Simulation summary

According to ωB97M(2)//PBE0-D3(BJ), the gas-phase reaction LaCp2(SiMe3) → LaCp2 + SiMe3 (remark: not checked against measurements) has a bond dissociation enthalpy at 298 K of 228.9 kJ/mol.

According to ωB97M(2)//PBE0-D3(BJ), the gas-phase reaction Fe(triaz)2 → Fe(triaz) + triaz (triaz: 1,3-diisopropyltriazenido) (remark: not checked against measurements; a ground state's spin is unsure) has a bond dissociation enthalpy at 298 K of 415.2 kJ/mol.